Task: estimate the r2SCAN+rVV10 result for single Ca atom on freestanding 1H-MoSe2 monolayer with one Se vacancy in the top Se layer (adsorbed from above).
Answer: Bader partial charge of calcium 1.44 e, atomic moment of calcium by Hirshfeld analysis 0.16 μB, total magnetization 2 μB and minimum Ca–Mo distance 3.12 Å

Q: What does r2SCAN+rVV10 give for one Ca atom on free-standing monolayer 1H-MoS2 with a vacancy of one Mo and three of its S neighbours (cut from the upper face) (where it lands from below)?
A: The Bader partial charge of calcium is 1.51 e, the atomic moment of calcium by Hirshfeld analysis is 0.00 μB, the total magnetization is 0 μB, the minimum Ca–S distance is 2.64 Å and the minimum Ca–Mo distance is 3.14 Å.

Q: What does r2SCAN give for Ca on Al's site at the inversion domain boundary of the type IDB* on (10-10) in AlN [P63mc] (charge -1)?
A: The Bader charge of Ca at the site nearest the fault plane is 1.41 e, the nearest-neighbour distance of Ca at the site closest to the fault plane is 2.168 Å, the net atomic charge of Ca from Bader analysis, far from the fault is 1.41 e and the distance between Ca and its closest neighboring atom, far from the fault is 2.184 Å.

Q: What does r2SCAN (VASP) give for Ca on Al's site at the intrinsic stacking fault on (111) in Al [Fm-3m]?
A: The Bader charge of Ca at the site nearest the fault plane is 1.1 e, the closest calcium–aluminum contact at the position nearest the plane of the fault is 2.931 Å, the off-center displacement of Ca at the site closest to the fault plane is 0.07 Å, the net atomic charge of Ca from Bader analysis, far from the fault is 1.1 e, the smallest calcium–aluminum separation well away from the fault is 2.918 Å and the off-center displacement of Ca far from the fault is 0.00 Å.

Task: estimate the r2SCAN result for interstitial Ca in a-SiCN:H with 39 at.% H (in charge state 0, mean value across supercells) (remark: the glass is a bond-switching model).
Answer: Bader charge of Ca in the initial-state minimum before the hop 1.53 e, net spin moment at the start of migration 0 μB, NN distance of Ca (initial state, IS, of the migration path) 2.25 Å and E_strain of the glass (initial state of migration) 4.55 eV

Task: estimate the r2SCAN+rVV10 result for one calcium atom on an unsupported, defect-free monolayer of 1T-PtS2 (at the relaxed adatom position).
Answer: Bader partial charge of calcium 1.50 e, atomic moment of calcium by Hirshfeld analysis 0.00 μB, total magnetization 0 μB, minimum Ca–S distance 2.53 Å and minimum Ca–Pt distance 3.08 Å

Q: What does r2SCAN give for an extra Ca atom in organosilicate glass (SiCOH) with one methyl group to three Si (charge +2, mean over cells' lowest sites) (remark: the glass is a bond-switching model)?
A: The Bader partial charge of calcium is 1.69 e and the total magnetization is 0 μB.

Q: What does r2SCAN give for substitutional Ca solute on the Mo site at a coherent (112) twin boundary in Mo [Im-3m, No. 229]?
A: The Bader charge of Ca at the site nearest the fault plane is 1.08 e, the nearest-neighbour distance of Ca at the site closest to the fault plane is 2.834 Å, the net atomic charge of Ca from Bader analysis, far from the fault is 1.05 e, the distance between Ca and its closest neighboring atom, far from the fault is 2.804 Å and the relaxation volume Ω_rel in the bulk-like region distant from the fault is 6.1 Å³.